First-principles data

Compound & Symmetry & System & Theory & Remark & Surface formation energy [J/m²] \\
\hline
MgLa$_{3}$Al & Cmcm, no. 63 & (0 0 1) face, t$_{film}$ = 5.4 Å & PET-OMat-S (machine-learned potential) & - & 0.69 \\
SrAg$_{2}$GeSi & I4mm, no. 107 & (1 0 0) face, t$_{film}$ = 6.6 Å & hybrid DFT (HSE06) & doubtful: it includes the strain energy of another functional's geometry & 0.96 \\
Zr$_{6}$VGa$_{2}$ & P-62m, no. 189 & (10-10) face, t$_{film}$ = 6.5 Å & DFT (r2SCAN) & - & 1.85 \\
GaAl$_{2}$PSb$_{2}$ & Imm2, no. 44 & (1 0 0) face, t$_{film}$ = 6.3 Å & hybrid DFT (HSE06) & - & 0.67 \\
Y3PdAl5 & P-62m & (10-10) surface, 6.0 Å film & SOGGA & doubtful: it includes the strain energy of another functional's geometry & 1.67 \\
Ti3Zn2Ga & P4/mmm & (110) surface, 5.9 Å film & hybrid DFT (HSE06) & doubtful: it includes the strain energy of another functional's geometry & 1.80 \\
Pd$_{2}$Zn$_{5}$ & P4/mbm, no. 127 & (1 0 0) face, t$_{film}$ = 8.7 Å & DFT-PBEsol & - & 1.34 \\
Hf$_{6}$ZrTi$_{2}$ & P6/mmm, no. 191 & (10-10) face, t$_{film}$ = 8.4 Å & optB88-vdW & doubtful: it includes the strain energy of another functional's geometry & 2.02 \\
Hf$_{4}$Pd & I4/mmm, no. 139 & (1 1 0) face, t$_{film}$ = 6.8 Å & DFT-PBEsol & - & 1.86 \\
TiTaNbRu$_{3}$ & P4mm, no. 99 & (1 1 0) face, t$_{film}$ = 8.6 Å & PET-MAD-S 1.6 (machine-learned potential) & - & 2.38 \\
Zr$_{4}$GeC$_{2}$As & P-6m2, no. 187 & (11-20) face, t$_{film}$ = 5.0 Å & PET-OMat-S (machine-learned potential) & - & 1.86 \\
Mg$_{2}$AgInSe$_{4}$ & Cm, no. 8 & (0 1 0) face, t$_{film}$ = 8.5 Å & DFT (r2SCAN) & - & 0.40 \\